- gas-phase ion-pair formation e⁻ + HfF4(SMe2) → HfF3(SMe2)⁺ + F⁻ + e⁻: r2SCAN-D4//ωB97X-D3(BJ) (remark: not checked against measurements) thermochemical threshold at 0 K 9.35 eV
- gas-phase dissociative electron attachment e⁻ + PH(NMe2) → PH⁻ + NMe2: B2GP-PLYP-D3(BJ)//ωB97X-D3(BJ) (remark: not checked against measurements) thermochemical threshold at 0 K 2.01 eV
- e + AsCl3 → Cl + AsCl2+ + 2e (dissociative ionization, gas phase): B2GP-PLYP-D3(BJ)//ωB97X-D3(BJ) (remark: not checked against measurements) thermochemical threshold at 0 K 11.71 eV
- dissociative electron ionisation of an isolated SiN molecule into Si⁺, neutral N and 2 outgoing electrons, parent molecule: silicon mononitride: B2GP-PLYP-D3(BJ)//ωB97X-D3(BJ) (remark: not checked against measurements) thermochemical threshold at 0 K 12.28 eV
- the gas-phase dissociative ionization e⁻ + Au(PF3) → Au⁺ + PF3 + 2 e⁻: CCSD(T)//ωB97X-D3(BJ) (remark: not checked against measurements) thermochemical threshold at 0 K 9.91 eV
- reaction IrCl(NH2)(g) + e⁻ → Ir(NH2)(g) + Cl⁻(g): B2GP-PLYP-D3(BJ)//ωB97X-D3(BJ) (remark: not checked against measurements; a ground state's spin is unsure; spin-contaminated) thermochemical threshold at 0 K 0.27 eV
- gas-phase dissociative electron attachment e⁻ + toluene → C7H7⁻ (SMILES Cc1[c]cccc1) + H: B2GP-PLYP-D3(BJ)//ωB97X-D3(BJ) (remark: not checked against measurements) thermochemical threshold at 0 K 3.69 eV
- gas-phase dissociative ionization e⁻ + InEtCl2 → InCl2⁺ + C2H5 + 2 e⁻: r2SCAN-D4//ωB97X-D3(BJ) (remark: not checked against measurements) thermochemical threshold at 0 K 10.44 eV
- gas-phase DEA reaction SbF2Cl + e⁻ → SbF2⁻ + Cl: PBE0-D3(BJ)//ωB97X-D3(BJ) (remark: not checked against measurements) thermochemical threshold at 0 K 2.27 eV
- gas-phase ion-pair formation e⁻ + RhCp(CO)(SMe2) → RhCp(CO)⁻ + Me2S⁺ + e⁻: PBE0-D3(BJ)//ωB97X-D3(BJ) (remark: not checked against measurements) thermochemical threshold at 0 K 8.74 eV
- gas-phase dissociative ionization e⁻ + GaMe2(NC4H8) → GaMe(NC4H8)⁺ + CH3 + 2 e⁻, ligand: pyrrolidino: B2GP-PLYP-D3(BJ)//ωB97X-D3(BJ) (remark: not checked against measurements) thermochemical threshold at 0 K 9.12 eV
- gas-phase ion-pair dissociation e⁻ + SF3Br → SF3⁺ + Br⁻ + e⁻: B2GP-PLYP-D3(BJ)//ωB97X-D3(BJ) (remark: not checked against measurements) thermochemical threshold at 0 K 6.82 eV
- the gas-phase dissociative electron attachment e⁻ + BMe2(iPr) → BMe2⁻ + iPr: r2SCAN-D4//ωB97X-D3(BJ) (remark: not checked against measurements) thermochemical threshold at 0 K 3.83 eV
- e + HfCl4(CO) → Cl + HfCl3(CO)+ + 2e (dissociative ionization, gas phase): r2SCAN-D4//ωB97X-D3(BJ) (remark: not checked against measurements) thermochemical threshold at 0 K 11.84 eV
- e + ZrO2 → O + ZrO+ + 2e (dissociative ionization, gas phase): r2SCAN-D4//ωB97X-D3(BJ) (remark: not checked against measurements) thermochemical threshold at 0 K 13.40 eV
- gas-phase ion-pair formation e⁻ + GeCl2(PMe3) → GeCl(PMe3)⁺ + Cl⁻ + e⁻: r2SCAN-D4//ωB97X-D3(BJ) (remark: not checked against measurements) thermochemical threshold at 0 K 6.53 eV
- the gas-phase dissociative electron attachment e⁻ + MgEt(NH2) → MgEt + NH2⁻: B2GP-PLYP-D3(BJ)//ωB97X-D3(BJ) (remark: not checked against measurements) thermochemical threshold at 0 K 2.88 eV
- gas-phase dissociative electron attachment e⁻ + BH(NMe3) → BH⁻ + NMe3: B2GP-PLYP-D3(BJ)//ωB97X-D3(BJ) (remark: not checked against measurements; a ground state's spin is unsure) thermochemical threshold at 0 K 0.93 eV
- the gas-phase ion-pair formation e⁻ + tBuCl → CH3CClCH3⁺ + CH3⁻ + e⁻, parent molecule: tert-butyl chloride: PBE0-D3(BJ)//ωB97X-D3(BJ) (remark: not checked against measurements) thermochemical threshold at 0 K 10.80 eV
- gas-phase ion-pair dissociation e⁻ + MoO2ClBr → MoO2Cl⁺ + Br⁻ + e⁻: B2GP-PLYP-D3(BJ)//ωB97X-D3(BJ) (remark: not checked against measurements) thermochemical threshold at 0 K 9.63 eV
- the gas-phase dissociative ionization e⁻ + AlMe2(OSiH3) → AlMe2 + SiH3O⁺ (rearranged) + 2 e⁻: ωB97M-V//ωB97X-D3(BJ) (remark: not checked against measurements) thermochemical threshold at 0 K 12.08 eV
- gas-phase ion-pair dissociation e⁻ + GeH2(OH)2 → GeH(OH)2⁺ + H⁻ + e⁻: CCSD(T)//ωB97X-D3(BJ) (remark: not checked against measurements) thermochemical threshold at 0 K 10.27 eV
- gas-phase dissociative ionization e⁻ + SnH2Me → SnHMe⁺ (rearranged) + H + 2 e⁻: PBE0-D3(BJ)//ωB97X-D3(BJ) (remark: not checked against measurements) thermochemical threshold at 0 K 9.15 eV
- gas-phase dissociative ionization e⁻ + AsH2(NMe2) → AsH(NMe2)⁺ + H + 2 e⁻: ωB97M-V//ωB97X-D3(BJ) (remark: not checked against measurements) thermochemical threshold at 0 K 9.61 eV
- gas-phase dissociative ionization e⁻ + TaF5(SMe2) → TaF5 + Me2S⁺ + 2 e⁻: PBE0-D3(BJ)//ωB97X-D3(BJ) (remark: not checked against measurements) thermochemical threshold at 0 K 9.41 eV
- gas-phase ion-pair formation e⁻ + CH3C≡CH → CH2C≡CH⁺ + H⁻ + e⁻, parent molecule: propyne: B2GP-PLYP-D3(BJ)//ωB97X-D3(BJ) (remark: not checked against measurements) thermochemical threshold at 0 K 11.90 eV
- gas-phase dissociative electron attachment e⁻ + n-C3F7I → CF2ICF2⁻ (as loosely held pieces) + CF3, parent molecule: heptafluoro-1-iodopropane: PBE0-D3(BJ)//ωB97X-D3(BJ) (remark: not checked against measurements) thermochemical threshold at 0 K 0.60 eV
- BF⁺ + OH⁻ channel in the electron-impact ion-pair dissociation of gas-phase BF(OH): r2SCAN-D4//ωB97X-D3(BJ) (remark: not checked against measurements) thermochemical threshold at 0 K 13.42 eV
- gas-phase ion-pair formation e⁻ + AcOMe → OAc⁻ + CH3⁺ + e⁻, parent molecule: methyl acetate: ωB97M-V//ωB97X-D3(BJ) (remark: not checked against measurements) thermochemical threshold at 0 K 10.28 eV
- electron-induced loss of a singly charged fluorine cation from gas-phase SiFCl2 leaving neutral SiCl2 and 2 free electrons: r2SCAN-D4//ωB97X-D3(BJ) (remark: not checked against measurements) thermochemical threshold at 0 K 22.42 eV
- gas-phase DEA reaction SnF2Cl + e⁻ → SnF2⁻ + Cl: PBE0-D3(BJ)//ωB97X-D3(BJ) (remark: not checked against measurements) thermochemical threshold at 0 K 0.53 eV
- gas-phase dissociative electron attachment e⁻ + InEt3 → InEt2⁻ + C2H5: ωB97M-V//ωB97X-D3(BJ) (remark: not checked against measurements) thermochemical threshold at 0 K 1.19 eV